Formula & Symmetry & Method & Calculated bandgap energy [eV] \\
\hline
monoclinic C9H6CrO3 & No. 11 & rVV10 & 2.94 \\